We ran r2SCAN on Ti2IrPt5 (Pbam, no. 55) and found that its states at Fermi level with spin-orbit coupling is 0.47 per eV per atom and its cohesive energy with spin-orbit coupling is 6.06 eV/atom.
We ran r2SCAN on Sr2CuAu4Ga3 (P-4m2, no. 115) and found that its states at Fermi level with spin-orbit coupling is 0.42 per eV per atom.